DFT results

r2SCAN+rVV10 predicts that Ca4Bi2Se (calcium bismuth selenide) in Pbam, #55 has a ΔHf of -1.3 eV/atom.
DFT (r2SCAN) gives CuAlTe2 in Pna21 a ΔHf of -0.4 eV/atom.
DFT (r2SCAN) predicts that GdCoP2 in P4/nmm has a ΔHf of -1.1 eV/atom.
DFT (PBE) predicts that ErCu2Si2 (erbium copper silicide) in I4/mmm, #139 has a ΔHf of -0.6 eV/atom.
DFT (r2SCAN) predicts that Bi1 Mg1 O6 Sb1 in P42nm, #102 has a ΔHf of -1.7 eV/atom.
DFT (r2SCAN) predicts that BaPd2As2 (barium palladium arsenide) in I4/mmm, #139 has a ΔHf of -0.9 eV/atom.
r2SCAN+rVV10 predicts that NaYTe2 (sodium yttrium telluride) in R-3m, #166 has a ΔHf of -1.6 eV/atom.
r2SCAN+rVV10 predicts that TlHgCl3 (thallium mercury chloride) in Pnma, #62 has a ΔHf of -1.0 eV/atom.